Simulation summary

Si dopant on the Hf site at the 180° (100) domain wall in orthorhombic Pca2_1 Hf₀.₅Zr₀.₅O₂, tetragonal pattern preserved, polar layers aligned, layered cation ordering alternating along c, charge state 0, defect at (0, 0, 0) in the nonpolar parent cell, one defect per 51 Å² of wall area | HSE06 on r2SCAN+rVV10 geometries (remark: not checked against measurements; the defect partly reverses its neighbours; the wall slides freely from some places; the fixed cell favours places midway through a step; the wall is held partway through a step, so it depends on the defects' spacing) | Eb to the domain wall (positive if attractive) 0.259 eV
beta-Ta₂H, crystal structure from r²SCAN, cell edges a, b, c in order of increasing length | r2SCAN + Boltzmann transport with a constant mean free path (remark: not checked against measurements) | three-axis average of the transverse orbital MR at a field-mean free path product of 100 T nm 0.47 % | three-axis average of the transverse orbital MR at a field-mean free path product of 1000 T nm 18 % | orbital LMR at B × MFP = 100 T nm (mean of three axes) 0.17 % | orbital LMR at B × MFP = 1000 T nm (mean of three axes) 7.5 %
isolated neutral Co–Xe atom pair, energetically most favorable electronic state identified | scalar-relativistic r2SCAN | energy of the next electron configuration found above the lowest at 2.4 Å separation 0.03 eV | energy of the next electron configuration found above the lowest at 2.6 Å separation 0.02 eV | energy of the next electron configuration found above the lowest at 2.8 Å separation 0.03 eV
reaction Cu(Cp)* + H* → Cu* + CpH* on Al-terminated θ-CuAl2(001) | RPBE//rev-vdW-DF2 (remark: the saddle is only one stage's, and another may be higher; DFT didn't follow the whole path) | reaction barrier referenced to the separately adsorbed reactants 1.08 eV
baddeleyite-type HfO₂, Sr dopant on a Hf site, spin magnetic moments of 0 and 1 μB in charge states 0 and -1, respectively, metastable in charge state 0 | DFT-r2SCAN (remark: one charge is never the lowest (negative U)) | mass-weighted displacement ΔQ between charge states 0 and -1 5.22 amu^½ Å | maximum atomic displacement between charge states 0 and -1 0.53 Å
SiBrCl₂* dissociation into SiBrCl* and Cl* on the Si-terminated C49-TiSi₂(021) surface (a < c < b) | harmonic transition-state theory on RPBE//rev-vdW-DF2 (remark: the saddle has no imaginary mode on a rigid slab; the barrier may be too low, as DFT didn't follow the whole path) | log10 of the forward rate constant in s⁻¹ at 200 °C 5.5 | log10 of the forward rate constant in s⁻¹ at 300 °C 6.7 | log10 of the forward rate constant in s⁻¹ at 400 °C 7.6 | 300 °C reverse rate constant per site at unit coverages, log10(k/s⁻¹) 2.4
amorphous indium-gallium oxide (1:1 In:Ga), O atom (of a hydroxyl; neighbours Ga at 1.95 Å (which has 5 O), In at 2.37 Å (4 O), In at 2.39 Å (6 O); H at 0.983 Å; 0.98 Å from the defect) at interstitial H (charge -1; as a hydroxyl; nearest metals Ga at 2.5 Å, In at 2.7 Å, Ga at 2.8 Å, In at 3.1 Å and Ga at 3.3 Å) | DFT-r2SCAN (remark: such values missed their lab check; a learned potential made the glass; it may ionize in a larger cell; metals trap two of the electrons, and in HSE06 such forms are almost never as stable as charge +1; includes a lasting rearrangement of the glass) | ¹⁷O quadrupole coupling constant (C_Q) -4.95 MHz | η (EFG) 0.54
gas-phase dissociative ionization e⁻ + c-C4H6F2 → C4H6F (SMILES F[C]1CCC1) + F⁺ + 2 e⁻, parent molecule: 1,1-difluorocyclobutane | r2SCAN-D4//ωB97X-D3(BJ) | 0 K thermochemical limit for the reaction 22.59 eV
Si–Cl bond-breaking reaction in water between NH₃ and the Si(SiH₃)₃–Cl cluster model of halogen-etched Si, 3 added explicit waters, c(etchant) = 1 mol/L, along the associative path | PBE0-D3(BJ)/SMD//B3LYP-D4 (remark: this method missed its lab check) | Gibbs energy change ΔG for forming the prereaction complex from the separated reactants at 25 °C 27.7 kJ mol⁻¹ | free energy of the Si–N bond-forming transition state TS1 relative to the isolated reactants at 25 °C 44.3 kJ mol⁻¹ | free energy of the adduct intermediate relative to the isolated reactants at 25 °C 8.7 kJ mol⁻¹
H-covered (0001̄) face of 4H-SiC, reaction SiCl2(g) + H* → SiHCl2* (insertion in a surface bond) at a surface C atom, 0.98 nm² surface cell | r2SCAN+rVV10 | zero-point correction to Ea from the adsorbed state -0.09 eV | zero-point vibrational contribution to the energy of the activated complex, relative to the separated reactants -0.10 eV | zero-point correction to E_ads before reaction -0.01 eV | ZPE correction to the reaction energy, separated reactants → product 0.01 eV
Si, interstitial Nb atom, charge +2, spin 3/2, about Td symmetry, nucleus: Si with 4 Si at 2.35 to 2.36 Å, 5.96 Å from the atom with the most spin, mean of 12 alike | DD-PBE0 on HSE06 geometries (remark: sensitive to the k-mesh) | Voronoi spin population of the atom 0.009 electrons
SiO₂ (amorphous, densified), one N2 molecule, lowest-energy interstitial site of one cell, centre 2.47 Å from the nearest pristine host atom, shortest contact with the host N···O 2.67 Å | r2SCAN+rVV10 (remark: not checked against measurements; the glass is a bond-switching model) | solution energy (relative to the free gas, negative if bound) 0.27 eV | ZPE term in the dissolution energy 0.05 eV